Computed values

With GGA-PBEsol, we obtain for Ru at the Σ5 [001] symmetric tilt grain boundary with (310) boundary plane in fcc Cu (substitutional (Cu replaced), solute loading 1.24 atoms per nm²) (remark: the functionals differ on the solute's moment) a μ(Ru solute) of 0.00 μ_B.